Computed values

When the (010) surface plane of Ba2Cu3O5 in Immm (5.9 Å film) is calculated with MACE-MPA-0 (machine-learned potential), the surface energy is 0.7 J/m².
When Au3Sn3Zn in R-3 is calculated with HSE06, the calculated band gap is 0.0 eV.
When the point defect Zr_Hf in HfPTi in P31m (1 in 9) is calculated with r²SCAN, the substitution energy is -0.3 eV.
When Al5NbNi2 in I4/mmm is calculated with r²SCAN, the lattice constant a is 3.946 Å, the lattice constant c is 14.18 Å, the density is 5.194 g/cm³, the mean distance to the nearest neighbour is 2.492 Å and the shortest distance between two atoms is 2.392 Å.
When the (001) surface plane of MgY2 in Cmcm (10.8 Å film) is calculated with r2SCAN+D3(BJ)-ATM, the calculated band gap is 0.0 eV.
When AlS4SrV in P4/nbm is calculated with PBEsol, the calculated band gap is 0.0 eV.
When the (110) surface of NbNi2 in Cmcm (7.7 Å film) is calculated with r²SCAN (remark: doubtful: it includes the strain energy of another functional's geometry), the surface energy is 2.3 J/m².
When a neutral Si vacancy (next to 2 Hf, 6 Ni and 1 Ti) in Hf2TiNi4Si4 in Immm (33-atom cell, from the pure elements) is calculated with OFR2 (remark: doubtful: it includes the strain energy of another functional's geometry), the formation energy is 3.6 eV.
We ran r2SCAN+SOC on the neutral point defect Hf_Pd (site 3 of 4) in Hf2LaPd9 in P4/mmm (24-atom cell) and found that its density of states within about 0.4 eV of the Fermi level is 0.407 states/eV per atom.
We ran PET-MAD-S 1.6 (machine-learned potential) on Ag4PdSn in C2 and found that its formation energy is -0.1 eV per atom.
When the (100) surface of CaHf2Ir2 in I4/mmm (6.6 Å film) is calculated with HSE06 (remark: doubtful: it includes the strain energy of another functional's geometry), the surface energy is 1.7 J/m².
We ran r2SCAN+SOC on LaNi4Zn8 in C2/m and found that its density of states within about 0.4 eV of the Fermi level is 0.540 states/eV per atom.
We ran PBEsol on the (10-10) surface plane of AlSb2Y6 in P-62m (14.1 Å film) and found that its density of states within about 0.2 eV of the Fermi level is 1.406 states/eV per atom.
We ran HSE03 on an atomically thin sheet of Bi2Sb2Sc2Te9 in Cm (2 layers) and found that its electron effective mass is 0.61 electron masses.
We ran SevenNet-l3i5 (machine-learned potential) on CoRu5Ta2 in P4/mmm and found that its elastic constant C44 is 46.83 GPa and its Poisson's ratio (Hill average) is 0.423.
We ran r²SCAN on a (11-20) film of YPd2Sb (about 11 Å thick (on the ordered crystal's own axes)) and found that its work function is 4.1 eV.